Task: estimate the r²SCAN result for Au1 Ta3 Zn2 [P4/mmm].
Answer: cell volume per atom 16 Å^3/atom

Q: What does r²SCAN give for NaAgF2 [P21/m]?
A: The cell volume per atom is 13 Å^3/atom.

Q: What does MS-B86bl give for Al5 As1 P4 [I-4m2] (-1.2% axial strain in the [100] direction)?
A: The cell volume per atom is 21 Å^3/atom.

Task: estimate the optB86b-vdW result for Sc2Ge2Se7 [C2/m].
Answer: near-Fermi-level density of states (DOS, window half-width ≈ 0.4 eV) 0.270 states/eV per atom

Task: estimate the WC result for Ba1 Cl6 La1 Na1 [P3] (remark: doubtful).
Answer: directional harmonic mean hole mass ⟨1/mh*⟩⁻¹ 1.028 mₑ

Task: estimate the HSE12+SOC result for C6 Hf3 Nb1 Ta2 [P-3m1] (keeping the Ti3Ta2NbC6 lattice).
Answer: theoretical band gap 0.0 eV

Task: estimate the HSE result for Au2 Ca1 Sr1 [Fm-3m].
Answer: theoretical band gap 0.0 eV

Q: What does HSE give for N1 V1 Zr1 [P3m1]?
A: The Debye temperature derived from elastic moduli is 510.9 K.

Task: estimate the N12 result for tetragonal yttrium dicarbide ([110] axis strained by +2%, remaining dimensions unchanged).
Answer: near-Fermi-level density of states (DOS, window half-width ≈ 0.2 eV) 0.259 states/eV per atom, average electron speed at the Fermi level 9.168 10⁵ m/s, E_strained − E_unstrained 3.528 meV per atom and uniaxial stress (tension positive) 4.041 GPa

Q: What does DFT-LDA give for Be1 Hg1 Mn1 Te3 [Imm2] (remark: not the ground state)?
A: The magnetic moment is 0.8 μ_B/atom.

Q: What does r2SCAN+D3(BJ) give for Se6 Sn1 Ta1 Ti1 [P3m1]?
A: The near-Fermi-level density of states (DOS, window half-width ≈ 0.2 eV) is 0.328 states/eV per atom.

Task: estimate the TASK result for Ga1 In1 S1 Te2 [Cc] (under biaxial strain of -0.5% in the (001) plane).
Answer: theoretical band gap 2.3 eV

Task: estimate the OFR2 result for niobium monotelluride [P-6m2].
Answer: formation enthalpy -0.2 eV/atom

Task: estimate the r²SCAN result for In1 N2 Sc1 [Pmmn] (at 4 GPa).
Answer: unit-cell edge length a 3.240 angstrom, lattice constant b 4.566 angstrom, unit-cell parameter c 6.406 angstrom, volumetric mass density 6.580 g/cm³, mean distance to the closest neighbouring atom 2.244 angstrom and shortest N–neighbor distance in the first coordination shell 2.214 angstrom

Q: What does SG4 give for In3 Pd2 Pt1 [P4/mmm]?
A: The cell volume per atom is 17 Å^3/atom.

Q: What does OFR2 give for Ge1 Rh4 Si1 Ti2 [Cmmm] (under biaxial strain of -0.75% in the (001) plane)?
A: The theoretical band gap is 0.0 eV.

Task: estimate the r²SCAN result for Sr2Ge3Al5 [P-4m2].
Answer: phonon-limited in-plane resistivity ρab at room temperature 26.05 uOhm cm, phonon resistivity ρph parallel to c at room temperature 202.2 uOhm cm, dimensionless electron–phonon coupling λel-ph 0.779 and mean free path le of conduction electrons at room temperature 4.516 nm

Q: What does r²SCAN give for Ir8PdPt [P4/m]?
A: The cell volume per atom is 14 Å^3/atom.

Q: What does PET-OMat-S+D3(BJ) (machine-learned potential) give for As1 Co2 S2 Sb1 [P21] (+1% axial strain in the [001] direction)?
A: The E_strained − E_unstrained is 1.223 meV per atom and the uniaxial stress (tension positive) is 2.651 GPa.

Task: estimate the r²SCAN result for Fe1 S1 Se1 [Pmn21].
Answer: formation enthalpy -0.4 eV/atom

Task: estimate the HSE result for Co4 Si4 Ta1 Zr1 [Cmmm] (under biaxial strain of -1.6% in the (001) plane).
Answer: cell volume per atom 12 Å^3/atom

Task: estimate the r²SCAN result for B19 TiPt [Pmma] (+2% biaxial strain in the (001) plane, other dimensions held) (remark: without LO-TO splitting).
Answer: highest optical phonon frequency at Γ 227 cm-1

Q: What does r2SCAN+rVV10 give for Mo1 Te8 W3 [P-6m2]?
A: The lowest zone-centre optic mode frequency (negative when imaginary) is 15.10 cm-1.

Q: What does DFT-LDA give for Al1 As3 In3 Sb1 [Pmm2]?
A: The formation enthalpy is -0.2 eV/atom.